DFT results

α-AlF₃, (112̄0) surface, reaction Al(acac)3* → Al vacancy + Al(acac)3(g) at a top Al atom (originally bonded to 5 F), 1.39 nm² cell / RPBE//r2SCAN+rVV10 (remark: not checked against measurements; a state may be metastable) / desorption energy of the etch product -0.22 eV
uncovered amorphous Al₂O₃ surface, reaction AlCl3(py)* + 3 H* (on O) → Al vacancy holding 3 H + AlCl3(py)(g) (py = pyridine) at a top Al atom (originally bonded to 3 O), 1.11 nm² cell / r2SCAN+rVV10 (remark: not checked against measurements; one patch of a glass that a learned potential made) / desorption energy of the etch product 2.41 eV
fluorinated (111) facet of bixbyite In₂O₃ carrying 3.4 F per square nanometre, reaction InCl3* → In vacancy + InCl3(g) at a top In atom (originally bonded to 3 O and 3 F), 1.78 nm² cell / RPBE//r2SCAN+rVV10 (remark: not checked against measurements; a state may be metastable) / desorption energy of the etch product 2.57 eV
fluorinated ZnO(101̄0) in the wurtzite structure, 11.9×10¹⁴ F/cm², reaction Zn(NMe3)2* + 2 F* → Zn vacancy + ZnF2(NMe3)2(g) at a top Zn atom (originally bonded to 4 F and 1 O), 1.34 nm² cell / ωB97M-V//r2SCAN+rVV10 (remark: not checked against measurements; a state may be metastable; the surface is metastable, as it has a lower form) / desorption energy of the etch product 3.14 eV
fluorine-terminated m-ZrO₂(1̄11) with a F surface density of 18.0 nm⁻², reaction Zr(acac)3* + F* → Zr vacancy + ZrF(acac)3(g) at a top Zr atom (originally bonded to already come out onto the surface, 6.4 Å from its site, and has 6 F), in a rebuilt form of the surface, 1.33 nm² cell / rev-vdW-DF2//r2SCAN+rVV10 (remark: not checked against measurements; includes a rearrangement of the surface; the surface has many rebuilt forms, and lower ones may exist; the surface is metastable, as it has a lower form) / desorption energy of the etch product 3.13 eV
LaCl3(10-10), reaction La(acac)3* → La vacancy + La(acac)3(g) at a top La atom (originally bonded to 8 Cl), 1.96 nm² cell / RPBE//r2SCAN+rVV10 (remark: not checked against measurements) / desorption energy of the etch product -0.01 eV
NiCl₂(101̄4), reaction Ni(OH)2* → Ni vacancy + Ni(OH)2(g) at a top Ni atom (originally bonded to 5 Cl), 1.44 nm² cell / HSE06-D3(BJ)//r2SCAN+rVV10 (remark: not checked against measurements) / desorption energy of the etch product 4.18 eV
non-crystalline HfF₄, reaction HfH* + 3 F* → Hf vacancy + HfHF3(g) at a top Hf atom (originally bonded to 6 F), 1.39 nm² cell / ωB97M-V//r2SCAN+rVV10 (remark: not checked against measurements; one site of one small amorphous model) / desorption energy of the etch product 2.87 eV
non-crystalline ZrF₄, reaction Zr* + 4 F* → Zr vacancy + ZrF4(g) at a top Zr atom (originally bonded to 6 F), 1.39 nm² cell / r2SCAN+rVV10 (remark: not checked against measurements; one site of one small amorphous model) / desorption energy of the etch product 2.97 eV
HfF₄(100), reaction Hf(HCOO)3* + F* → Hf vacancy + HfF(HCOO)3(g) at a top Hf atom (originally bonded to 6 F), 1.52 nm² cell / HSE06-D3(BJ)//r2SCAN+rVV10 (remark: not checked against measurements) / desorption energy of the etch product 4.82 eV
chlorinated m-HfO₂(1̄11), Cl areal density 9.2 × 10¹⁴ cm⁻², reaction Hf(CH3)3* + Cl* → Hf vacancy + HfCl(CH3)3(g) at a top Hf atom (originally bonded to 4 O and 3 Cl), 1.31 nm² cell / RPBE//r2SCAN+rVV10 (remark: not checked against measurements; includes the strain of a crowded layer; may include a rearrangement of the surface) / desorption energy of the etch product -0.50 eV
fluorinated (111) facet of bixbyite Y₂O₃ carrying 3.1 F per square nanometre, reaction Y(CH3)2* + F* → Y vacancy + YF(CH3)2(g) at a top Y atom (originally bonded to 3 O and 3 F), 1.94 nm² cell / r2SCAN+rVV10 (remark: not checked against measurements; a state may be metastable) / desorption energy of the etch product 8.09 eV